CCSD(T)//ωB97X-D3(BJ) predicts that the polar dissociation of an isolated InH2(OH) molecule to InH(OH)⁺ and H⁻ by electron impact (remark: not checked against measurements) has a thermochemical threshold Eth(0 K) of 9.34 eV.